Computed values

formula	symmetry	case	experiment	theory	remark	result
Na$_{2}$AgPbCl$_{6}$	#146	calcium incorporated on the sodium sublattice (site 1 of 2), 1 in 8	-	r²SCAN	-	lattice constant a 6.938 Å; lattice constant c 19.03 Å; mean distance from the doped site to its 6 nearest neighbours 2.752 Å; change in volume per atom 1.196 %
Ta$_{4}$CN	#12	-	-	r2SCAN+D3(BJ)	-	formation energy -0.86 eV per atom
CrAlSe$_{3}$	#11	-	-	HISS	-	net magnetic moment 0.60 μB per atom
D019 Ti$_{3}$In	#194	(10$\bar{1}$0) face, 15.2 Å film	-	PET-OMat-S (machine-learned potential)	-	surface energy 1.47 J/m²
TaNb$_{2}$WS$_{8}$	#25	-	-	HSE06	-	density of states within about 0.4 eV of the Fermi level 0.386 states/eV per atom
CaNiIn$_{2}$	#63	(0 0 1) face, 15.0 Å film	-	HSE06	-	density of states within about 0.2 eV of the Fermi level 0.505 states/eV per atom
SnTe5	Cmcm	-	-	r2SCAN+rVV10	-	density of states within about 0.4 eV of the Fermi level 0.595 states/eV per atom
Ta$_{5}$Nb$_{3}$C$_{2}$N$_{2}$	#156	antimony incorporated on the niobium sublattice (site 1 of 3), 1 in 12	-	PBEsol	-	substitution energy 4.09 eV
TaZn$_{3}$	#194	(10$\bar{1}$0) face, 11.9 Å film	-	r²SCAN	-	density of states within about 0.2 eV of the Fermi level 0.409 states/eV per atom
Sr$_{2}$CoNbO$_{6}$	#225	neutral oxygen interstitial, 40-atom cell, from the pure elements	-	BLYP	doubtful: it includes the strain energy of another functional's geometry	formation energy 2.55 eV
MoVSe$_{4}$	#6	-	-	rev-vdW-DF2	-	density of states within about 0.2 eV of the Fermi level 0.635 states/eV per atom
V	Im-3m	(001) surface, 10.4 Å film	V (bcc, Im-3m): mean surface energy = 2.5 J/m²	r2SCAN+rVV10	doubtful: it includes the strain energy of another functional's geometry	surface energy 2.89 J/m²
CaCr$_{2}$HfO$_{6}$	#146	neutral calcium vacancy defect, 40-atom cell	-	r²SCAN	-	mean outward shift of the defect site's first shell of neighbours 0.095 Å; largest shift of a host atom 0.148 Å
Zr$_{2}$Ti$_{2}$CrN$_{5}$	#107	-	-	HSE06	not the ground state	largest spin moment on one atom 2.820 μB
VWS2Se2	#156	-	-	PBEsol+DMFT	-	largest lasting moment of a d shell in the paramagnet 0.533 μB; largest instantaneous moment of a d shell 1.843 μB
KSrBrI2	Cmcm	-	-	r²SCAN	-	formation energy -2.13 eV per atom
Ti3Rh4Au	R-3m	(10-10) surface, 6.3 Å film	-	HISS	-	theoretical band gap 0.00 eV
CaMn$_{4}$Al$_{8}$	#139	nickel incorporated on the manganese sublattice, 25% Ni	-	r²SCAN	-	lattice constant a 8.834 Å; lattice constant c 5.163 Å
titanium monosilicide	#63	(0 1 0) face, 18.6 Å film	-	r²SCAN	-	work function 3.48 eV
germanium ditelluride	#122	(1 1 0) face, 10.3 Å film	-	GW (G₀W₀@r2SCAN)	-	theoretical smallest direct gap 1.236 eV
Y$_{3}$Cu$_{4}$Si$_{2}$	#12	(0 0 1) face, 15.3 Å film	-	HSE06	-	theoretical band gap 0.00 eV
TiSnSe$_{4}$	#12	atomically thin sheet, 2 layers	-	HSE12	-	theoretical band gap 0.00 eV
ordered W$_{0.5}$Mo$_{0.5}$Si	#99	(1 1 0) face, 13.4 Å film	-	optB86b-vdW	-	work function 4.65 eV
B2 CaPd	-	-	-	HSE06	-	density of states within about 0.4 eV of the Fermi level 0.327 states/eV per atom
YRh3Sn2	P6mm	-	-	PBEsol	-	density of states within about 0.4 eV of the Fermi level 0.342 states/eV per atom
HfSn$_{2}$GeO$_{8}$	#71	neutral oxygen vacancy defect (next to 1 Ge, 1 Hf and 1 Sn), 24-atom cell, from the pure elements	-	HSE06	doubtful: it includes the strain energy of another functional's geometry	formation energy 4.34 eV
FeCoNi$_{2}$	#164	-	-	SevenNet-0 (machine-learned potential)	-	volume 10.8 Å³ per atom
Y$_{3}$AgIn$_{3}$Ge$_{2}$	#157	neutral indium vacancy defect, 27-atom cell, from the pure elements	-	r2SCAN+rVV10	-	formation energy 0.94 eV
ZrMo$_{2}$VS$_{8}$	#25	chlorine incorporated on the sulfur sublattice (next to 2 Mo and 1 V), 1 in 16	-	MS-B86bl	-	density of states within about 0.4 eV of the Fermi level 0.408 states/eV per atom
MnRuSe$_{2}$	#115	atomically thin sheet, 1 layer	-	HSE06+D3(BJ)	doubtful	theoretical band gap 0.00 eV
Cr7Se8	C2/m	-	-	PBEsol+DMFT	-	largest lasting moment of a d shell in the paramagnet 3.706 μB; largest instantaneous moment of a d shell 3.884 μB
Cr2AgS4	I41/amd	Hg substituting for Ag, 1 in 4	-	LDA	-	density of states within about 0.4 eV of the Fermi level 0.392 states/eV per atom; spin polarisation near the Fermi level 83.21 %; net spin moment of the cell 21.09 μB; largest spin moment on one atom 3.011 μB